Computed values

* tetragonal NpS2 (space group P4/nmm, #129): OFR2 density of electronic states g(E) within roughly 0.4 eV on either side of the Fermi level 1.291 states/eV per atom, spin polarization near E_F 76.23 %, largest local spin magnetic moment μ_spin 3.486 Bohr magnetons
* triclinic Sr2SbSnAs (space group P-1, #2), neutral V_Sn center, supercell size: 30 atoms, reference: pure elements: PBEsol ΔE_f 1.2 eV
* PbZnTe2, freestanding sheet: PBEsol+D3 calculated largest energy gap near the Fermi level 1.260 eV, calculated occupied-unoccupied gap 1.260 eV
* trigonal CrMoCN (space group P3m1, #156), (11-20) face, 5.6 Å thick film: HSE06 electron work function 4.2 eV
* Sc2Sb2Se3Te3 (space group Cm), sheet, 1 layer: PET-OMAD-S+D3(BJ) (machine-learned potential) cleavage energy 0.8 J/m^2
* EuOBr (space group P4/nmm), (100) surface, 9.9 Å film: PBEsol mean nearest-neighbor separation 2.491 Å, separation of the film's two opposite outermost atomic planes 7.863 Å, min. internuclear distance 2.140 Å
* trigonal Y3Sb2S (space group P-3m1, #164), Ge_Sb center, on 1 of 8 sublattice sites: r2SCAN a-axis lattice constant 4.231 Å, unit-cell edge length c 10.30 Å, average distance from the impurity site to the 6 nearest atoms 2.909 Å, atomic volume change ΔΩ/Ω_0 -0.899 %
* tetragonal IrPt3 (space group P4/nmm, #129), (1 0 0) face, 5.5 Å thick film: r2SCAN (remark: doubtful: it includes the strain energy of another functional's geometry) surface formation energy 1.9 J/m^2
* monoclinic ScBiS2 (space group C2/c, #15), (0 1 0) face, 3.6 Å thick film: PBEsol surface formation energy 0.6 J/m^2
* tetragonal Ni6In2N (space group P4/mmm, #123), neutral V_Ni center (13-fold site), supercell size: 36 atoms, reference: pure elements: HSE06 (remark: doubtful: it includes the strain energy of another functional's geometry) ΔE_f 0.7 eV
* cubic Mg2RuH6 (space group Fm-3m, #225): HSE06 calculated largest energy gap near the Fermi level 4.506 eV, calculated occupied-unoccupied gap 4.506 eV
* tetragonal ZrNiSi (space group I4/mmm, #139), (0 0 1) face, 19.4 Å thick film: PBEsol density of electronic states g(E) within roughly 0.2 eV on either side of the Fermi level 0.697 states/eV per atom
* rhombohedral ordered ZnS0.125Te0.875 (space group R3m, #160), neutral V_Te center (site 6 of 7), supercell size: 48 atoms, reference: pure elements: PBEsol (remark: doubtful: the cells may differ in a second way, such as a distortion that only some of them made, so their differences needn't come from the stated change) ΔE_f 3.0 eV
* Ba8Pt3Pd2 (space group C2/m), (110) surface, 15.3 Å film: BEEF-vdW (remark: doubtful: the differences between the cells may be largely numerical noise or rounding) electron work function 2.5 eV
* trigonal Ru4Rh (space group P-3m1, #164), Au_Ru center (site 4 of 4), with 12.5% gold: rev-vdW-DF2 density of electronic states g(E) within roughly 0.4 eV on either side of the Fermi level 0.952 states/eV per atom
* Hf8FeCoZn2 (space group I4/mmm): GAM density of electronic states g(E) within roughly 0.4 eV on either side of the Fermi level 0.918 states/eV per atom, spin polarization near E_F -19.42 %, largest local spin magnetic moment μ_spin 1.333 Bohr magnetons
* Zr2PtGe, slab cut parallel to the (010) plane, thickness: approx. 8 Å, indexing: ordered cell, substitution: Au for outermost Pt: HISS density of electronic states g(E) within roughly 0.2 eV on either side of the Fermi level 0.587 states/eV per atom
* tetragonal YbAu2 (space group I4/mmm, #139): SG4 (remark: 4f levels left out) calculated band-gap energy 0.0 eV
* trigonal InBSb2 (space group P3m1, #156): PBEsol volume per atom 25 Å³ per atom
* cubic HfRhNiSn (space group F-43m, #216), (1 1 0) face, 6.7 Å thick film: r2SCAN calculated band-gap energy 0.0 eV
* Rh2CoSn (space group I4/mmm): PET-OMat-S (machine-learned potential) volume per atom 15 Å³ per atom
* monoclinic Cu2CdGeS3Se (space group Cm, #8): r²SCAN+rVV10 volume per atom 20 Å³ per atom
* monoclinic Ru8Al15Sb (space group C2, #5): PBEsol largest local spin magnetic moment μ_spin 0.000 Bohr magnetons
* triclinic SnGe4Si (space group P1, #1), Pb_Sn center (next to 2 Ge and 2 Si), on 1 of 4 sublattice sites: PET-OMat-S (machine-learned potential) substitutional energy 0.6 eV
* rhombohedral SrAu3 (space group R-3m, #166), (11-20) face, 11.7 Å thick film: BLYP density of electronic states g(E) within roughly 0.2 eV on either side of the Fermi level 0.330 states/eV per atom
* Ti2CdC MAX phase, neutral O_i center, supercell size: 32 atoms: r2SCAN max. displacement of host atoms 0.509 Å
* tetragonal Fe3Co5 (space group P4mm, #99), Ru_Co center (site 1 of 5), on 1 of 20 sublattice sites: r²SCAN+rVV10 (remark: doubtful: it includes the strain energy of another functional's geometry) substitutional energy 0.6 eV
* Mg5SSe4 (space group Immm), (010) surface, 5.4 Å film: sX-LDA conduction band minimum below the vacuum level 3.3 eV
* hexagonal SrCuBi (space group P-6m2, #187): HSE06 (remark: doubtful: it includes the strain energy of another functional's geometry) formation enthalpy -0.6 eV atom⁻¹
* monoclinic Sb2OSSe (space group C2/m, #12), freestanding sheet, 2L: HSE06+D3 calculated band-gap energy 2.2 eV
* tetragonal Rh5Pt2 (space group I4/mmm, #139), (1 0 0) face, 5.4 Å thick film: HSE06 (remark: doubtful: the cells may differ in a second way, such as a distortion that only some of them made, so their differences needn't come from the stated change) density of electronic states g(E) within roughly 0.2 eV on either side of the Fermi level 1.043 states/eV per atom
* LiRuO3 (space group Pnma), (100) surface, 10.3 Å film: LDA density of electronic states g(E) within roughly 0.2 eV on either side of the Fermi level 0.625 states/eV per atom